{"compound": "TiNi5Cu2", "space_group": "I4/mmm", "system": "+1.6% biaxial strain in the (001) plane", "method": "HSE12", "density of states N(E) averaged over approximately E_F ± 0.2 eV [states/eV per atom]": 0.171, "energy difference ΔE with respect to the unstrained lattice [meV/atom]": 2.344, "average in-plane stress (tensile positive) [GPa]": 2.054}
{"compound": "Ru3Si", "space_group": "Fm-3m", "method": "r²SCAN+rVV10", "density of states N(E) averaged over approximately E_F ± 0.2 eV [states/eV per atom]": 0.930, "⟨v_F⟩ [10⁵ m/s]": 2.735, "spin polarisation of the electronic states near the Fermi level [%]": 29.48, "max. atomic spin moment m_s [μB]": 1.689}
{"compound": "VNi", "space_group": "P4/mmm", "method": "r²SCAN", "density of states N(E) averaged over approximately E_F ± 0.2 eV [states/eV per atom]": 0.882, "⟨v_F⟩ [10⁵ m/s]": 3.774}
{"compound": "PdNiPtSi2", "space_group": "Pmc21", "method": "r²SCAN", "density of states N(E) averaged over approximately E_F ± 0.2 eV [states/eV per atom]": 0.140}
{"compound": "B19 WIr", "system": "uniaxially strained by -1.2% along [001]", "method": "OFR2", "density of states N(E) averaged over approximately E_F ± 0.2 eV [states/eV per atom]": 0.600, "⟨v_F⟩ [10⁵ m/s]": 5.605}
{"compound": "ScTiMn4", "space_group": "F-43m", "system": "↑↑↓↓ spin order", "method": "GGA-PBEsol", "density of states N(E) averaged over approximately E_F ± 0.2 eV [states/eV per atom]": 1.507, "max. atomic spin moment m_s [μB]": 0.000, "energy difference ΔE with respect to the FM-initialised solution [meV per Mn atom]": 4.409}
{"compound": "CaPdMn", "space_group": "Imma", "method": "HSE", "remark": "not the ground state", "density of states N(E) averaged over approximately E_F ± 0.2 eV [states/eV per atom]": 0.466, "spin polarisation of the electronic states near the Fermi level [%]": -45.77, "max. atomic spin moment m_s [μB]": 4.259}
{"compound": "ordered Ta0.6Nb0.4C", "space_group": "Immm", "system": "+0.75% (010) biaxial strain", "method": "GGA-PBEsol", "density of states N(E) averaged over approximately E_F ± 0.2 eV [states/eV per atom]": 0.335, "energy difference ΔE with respect to the unstrained lattice [meV/atom]": 3.274, "average in-plane stress (tensile positive) [GPa]": 6.183}
{"compound": "Tl3GaAlSb5", "space_group": "Imm2", "system": "-0.8% biaxial strain in the (010) plane", "method": "r²SCAN", "density of states N(E) averaged over approximately E_F ± 0.2 eV [states/eV per atom]": 0.037, "energy difference ΔE with respect to the unstrained lattice [meV/atom]": 1.114, "average in-plane stress (tensile positive) [GPa]": -0.658}
{"compound": "SrPtGa6", "space_group": "P4/mmm", "method": "AM05", "density of states N(E) averaged over approximately E_F ± 0.2 eV [states/eV per atom]": 0.283}
{"compound": "Cu5SnSi", "space_group": "P4/mmm", "system": "-3% uniaxial strain along [110]", "method": "r²SCAN", "density of states N(E) averaged over approximately E_F ± 0.2 eV [states/eV per atom]": 0.275, "energy difference ΔE with respect to the unstrained lattice [meV/atom]": 4.129, "σ (uniaxial, tension positive) [GPa]": -3.004}
{"compound": "Sc3Cu4", "space_group": "I4/mmm", "system": "-0.8% (001) biaxial strain", "method": "r²SCAN", "density of states N(E) averaged over approximately E_F ± 0.2 eV [states/eV per atom]": 0.530, "spin polarisation of the electronic states near the Fermi level [%]": 31.63, "max. atomic spin moment m_s [μB]": 0.344, "energy difference ΔE with respect to the unstrained lattice [meV/atom]": 0.812, "average in-plane stress (tensile positive) [GPa]": -0.975}
{"compound": "Co3PtGe4", "space_group": "C2/m", "system": "keeping the Co3NiGe4 lattice", "method": "r²SCAN+rVV10", "density of states N(E) averaged over approximately E_F ± 0.2 eV [states/eV per atom]": 0.388}
{"compound": "InAlPSb", "space_group": "P21/m", "system": "+2% (001) biaxial strain", "method": "r²SCAN", "density of states N(E) averaged over approximately E_F ± 0.2 eV [states/eV per atom]": 0.291, "average in-plane stress (tensile positive) [GPa]": 1.423}
{"compound": "V6CrRu", "space_group": "Cmmm", "system": "10 GPa", "method": "r²SCAN", "density of states N(E) averaged over approximately E_F ± 0.2 eV [states/eV per atom]": 1.016}
{"compound": "TaPtS2Se2", "space_group": "P2/m", "system": "8 GPa", "method": "rev-vdW-DF2", "density of states N(E) averaged over approximately E_F ± 0.2 eV [states/eV per atom]": 0.514}